{"formula": "β-Si3N4", "case": "Ti_{Si}-C_{Si}, spin state with total moment 1 μB for defect charge +1 and 0 μB for defect charge 0, metastable form of the defect at charge 0", "xc": "HISS", "remark": "such barriers missed their lab check, and real ones can be far lower", "classical capture barrier from the configuration-coordinate curves (hole capture at charge 0) [eV]": 0.14, "Marcus capture barrier (hole capture at charge 0) [eV]": 0.11}
{"formula": "CH2CH2I on the (110) surface of molybdenum precovered with 8.9 chlorine atoms per nm²", "case": "periodic surface cell of 1.12 square nanometres", "xc": "optB88-vdW//rev-vdW-DF2", "remark": "the same calculation in rev-vdW-DF2 missed its lab check on clean surfaces; the layer rearranges into a higher form than its reference, and a lower one may exist; an adsorbed state may be short-lived", "change in adsorption energy from the clean surface (positive if weaker) [eV]": 1.45}
{"formula": "monoclinic HfO2", "sg": "P21/c, No. 14", "case": "Zr_{Hf}-Zr_{Hf}, charge -1, spin 1/2, about C1 symmetry, nucleus: Hf with 7 O at 2.04 to 2.26 Å, 3.56 Å from the atom with the most spin", "xc": "PBEsol on HSE06 geometries", "net spin on the atom (in its Voronoi cell) [electrons]": 0.015}
{"formula": "amorphous InGaZnO4 with 6.9 OH per nm²", "case": "N atom (in C4H13N2OZr; bonded to 2 C and Zr) of the adsorbed product of the step O-Zr(NMe2)3* + H2O → O-Zr(NMe2)2(OH)* + HNMe2 (earlier: Zr(NMe2)4 binds at O-H and loses NMe2 as HNMe2), coverage 0.86 per nm²", "xc": "HSE06 ΔSCF on r2SCAN+rVV10 geometries", "remark": "not checked against measurements; one small patch, and a learned potential made the glass; the surface is metastable, as it has a lower form; the product may have lower forms", "core-level N 1s binding-energy shift (relative to N bonded to 2 C and Zr in gaseous Zr(NMe2)4) [eV]": -0.26}
{"formula": "m-ZrO2", "case": "Hf_{Zr}-Al_{Zr}, charge 0, spin 1/2, about C1 symmetry, nucleus: O with 3 Zr at 2.05 to 2.20 Å, 2.76 Å from the atom with the most spin", "xc": "r2SCAN on HSE06 geometries", "remark": "a lower, rearranged state exists", "net spin on the atom (in its Voronoi cell) [electrons]": 0.051}
{"formula": "bare (10-10)-oriented AlN surface", "case": "ordered monolayer of the phosphonic acid C10H6F17O3P (R-PO(OH)2 → RPO3H* + H*, R = 1H,1H,2H,2H-perfluorodecyl, H* on a surface anion)", "xc": "optB88-vdW on rev-vdW-DF2 geometries", "remark": "not checked against measurements; a small difference, which magnifies errors; at one density or more, protons moved, so the layer isn't quite the equation's product", "reaction energy per added molecule (on going from 2.16 to 2.59 per nm², negative if favourable) [eV]": -6.8, "reaction energy per added molecule (on going from 2.59 to 3.24 per nm², negative if favourable) [eV]": -9.2}
{"formula": "amorphous SiO2 with 1.4 free OH per nm²", "case": "etch step (*O)SiF3 + HF(g) → *OH + SiF4(g) (HF breaking the last Si-O back bond, with a neighbouring group of the surface as the proton's relay; once the site has reacted with 2 HF), at the Si that starts bonded to F at 1.56, F at 1.57, F at 1.58 and O at 1.59 Å, whose 1.59 Å bond breaks, 1.45 nm² cell", "xc": "r2SCAN+rVV10", "remark": "this method missed its lab check on barriers; a higher saddle may lie on the way; one patch of a glass that a learned potential made; one site of one small amorphous model; the saddle covers only a later part of the step; the surface is metastable, as it has a lower form", "activation barrier (from the adsorbed state) [eV]": 1.76, "transition-state energy (relative to the separated reactants) [eV]": 1.28}
{"formula": "MgO", "case": "H_{i}, total magnetization (μB): 0 for q = +1, 1 for q = 0", "xc": "HSE06", "remark": "one charge is never the lowest (negative U); one vibration describes it poorly; such values missed their lab check", "Huang Rhys factor (charge +1, from the geometry of charge 0)": 21, "effective phonon energy (charge +1, along the +1/0 configuration coordinate) [meV]": 210, "effective phonon energy (charge 0, along the +1/0 configuration coordinate) [meV]": 66, "emission width at 0 K (hole capture at charge 0) [eV]": 0.65}
{"formula": "amorphous In-Zn oxide (In:Zn = 5:1)", "case": "In atom (bonded to 5 O; to 6 O without the defect; 2.64 Å from the defect) at an O vacancy (charge +2; the missing O was bonded to 3 In; nearest metals In at 2.5 Å, In at 2.6 Å, In at 2.6 Å, In at 3.4 Å and In at 3.4 Å)", "xc": "r2SCAN", "remark": "such values missed their lab check, which had only other elements; a learned potential made the glass", "quadrupole coupling C_Q of ¹¹⁵In [MHz]": -246, "field-gradient asymmetry η": 0.61}
{"formula": "sphalerite (ZnS)", "case": "C_{Zn}", "xc": "r2SCAN", "distance from the C atom to its nearest neighbour, S (charge 0) [Å]": 1.69, "displacement of the C atom from the lattice site (charge 0) [Å]": 1.74, "distance from the C atom to its nearest neighbour, S (charge -1) [Å]": 1.73, "displacement of the C atom from the lattice site (charge -1) [Å]": 1.68, "distance from the C atom to its nearest neighbour, S (charge -2) [Å]": 1.79, "displacement of the C atom from the lattice site (charge -2) [Å]": 1.70}
{"formula": "Ge", "sg": "Fd-3m", "case": "Pd on Ge's site at the perfect screw dislocation, Burgers vector 1/2⟨110⟩, line along ⟨110⟩, core structure: glide set, reconstructed with a double period, one defect per 16.1 Å of line", "xc": "r2SCAN", "distance from Pd to its nearest atom (at the core, charge 0) [Å]": 2.43, "Löwdin charge of Pd (at the core, charge 0) [e]": 0.35, "distance of its best site from the core's centre (charge 0) [Å]": 2.9, "excess Voronoi volume of its best site in the clean core (charge 0) [%]": 5.4}
{"formula": "C on N's site with added H near the interface of Al2O3 on GaN(0001)", "case": "6.1 Å into the GaN from interface 2, the N face, (000-1), of GaN against Al2O3", "xc": "r2SCAN", "remark": "one site in one model; not checked against measurements", "binding energy (positive if bound) relative to interstitial H 5.1 Å into the GaN (Fermi level at the VBM of GaN) [eV]": 0.68, "binding energy (positive if bound) relative to interstitial H 5.1 Å into the GaN (Fermi level at mid-gap of GaN) [eV]": 1.10, "binding energy (positive if bound) relative to interstitial H 5.1 Å into the GaN (Fermi level at the CBM of GaN) [eV]": 0.88}